DFT results

When Ba3Pd3Ga8 (space group Immm, no. 71) is calculated with DFT-r2SCAN, the imaginary part of the interband dielectric function at 0.5 eV is 41, the imaginary part of the interband dielectric function at 0.75 eV is 30, the imaginary part of the interband dielectric function at 1 eV is 26, the imaginary part of the interband dielectric function at 1.25 eV is 23, the imaginary part of the interband dielectric function at 1.5 eV is 26 and the imaginary part of the interband dielectric function at 2 eV is 23.
We ran DFT-r2SCAN on Sr2Rh4PdSb3 (space group P-4m2, no. 115) and found that its imaginary part of the interband dielectric function at 0.5 eV is 54, its imaginary part of the interband dielectric function at 0.75 eV is 34, its imaginary part of the interband dielectric function at 1 eV is 27, its imaginary part of the interband dielectric function at 1.25 eV is 26, its imaginary part of the interband dielectric function at 1.5 eV is 21 and its imaginary part of the interband dielectric function at 2 eV is 14.
When YScCu2Ga2 (space group P-3m1, no. 164) is calculated with DFT-r2SCAN, the imaginary part of the interband dielectric function at 0.5 eV is 27, the imaginary part of the interband dielectric function at 0.75 eV is 37, the imaginary part of the interband dielectric function at 1 eV is 44, the imaginary part of the interband dielectric function at 1.25 eV is 29, the imaginary part of the interband dielectric function at 1.5 eV is 22 and the imaginary part of the interband dielectric function at 2 eV is 12.
We ran DFT-r2SCAN on Fe2Ni2Ir (space group C2/m, no. 12) and found that its imaginary part of the interband dielectric function at 0.5 eV is 64, its imaginary part of the interband dielectric function at 0.75 eV is 51, its imaginary part of the interband dielectric function at 1 eV is 49, its imaginary part of the interband dielectric function at 1.25 eV is 43, its imaginary part of the interband dielectric function at 1.5 eV is 45 and its imaginary part of the interband dielectric function at 2 eV is 30.
When Y3MgAu4 (space group R-3m, no. 166) is calculated with DFT-r2SCAN, the imaginary part of the interband dielectric function at 0.5 eV is 98, the imaginary part of the interband dielectric function at 0.75 eV is 62, the imaginary part of the interband dielectric function at 1 eV is 32, the imaginary part of the interband dielectric function at 1.25 eV is 16, the imaginary part of the interband dielectric function at 1.5 eV is 10 and the imaginary part of the interband dielectric function at 2 eV is 7.0.
When Sr2NiPt3Ga4 (space group P-4m2) is calculated with DFT-r2SCAN, the imaginary part of the interband dielectric function at 3 eV is 6.1 and the imaginary part of the interband dielectric function at 5 eV is 4.7.
When YMgPd (space group P-62m, no. 189) is calculated with DFT-r2SCAN, the imaginary part of the interband dielectric function at 0.5 eV is 99, the imaginary part of the interband dielectric function at 0.75 eV is 64, the imaginary part of the interband dielectric function at 1 eV is 35, the imaginary part of the interband dielectric function at 1.25 eV is 19, the imaginary part of the interband dielectric function at 1.5 eV is 18 and the imaginary part of the interband dielectric function at 2 eV is 14.
When ScCu6Si2 (space group P4/mmm, no. 123) is calculated with DFT-r2SCAN, the imaginary part of the interband dielectric function at 0.5 eV is 99, the imaginary part of the interband dielectric function at 0.75 eV is 42, the imaginary part of the interband dielectric function at 1 eV is 32, the imaginary part of the interband dielectric function at 1.25 eV is 24, the imaginary part of the interband dielectric function at 1.5 eV is 17 and the imaginary part of the interband dielectric function at 2 eV is 9.8.